First-principles data

Formula	System	Theory	Remark	Average ICOHP of the H-F bonds for added H coordinated to 1 F [eV]	⟨ICOBI⟩(H–F), added H, CN_F = 1
F-terminated rutile GeO₂(110) (terminal fluorine 5.6 nm⁻², bridging fluorine 5.6 nm⁻²) with HF then adsorbed at a coverage of 1.9 nm⁻²	1.07 nm² cell	r²SCAN+rVV10	from a provisional projection; sensitive to the slab's thickness	-9.32	0.67